First-principles data

Compound	Space group	System	Method	Remark	(0/-1) charge transition level above the VBM at +1.5% hydrostatic volume change [eV]	Charge transition level ε(0/-1) relative to the VBM at +2% biaxial strain in the (001) plane, most favorable defect orientation [eV]
cubic indium phosphide	F-43m, cubic	Mg-P pair (Mg(In)–P(In)), lowest formation energy configuration for each q	HSE	a charge isn't stable at this strain	1.296	1.186